Simulation summary

With PBE, we obtain for SnC3O8 (C2) (remark: doubtful: it includes the strain energy of another functional's geometry) an E_f of -0.9 eV/atom.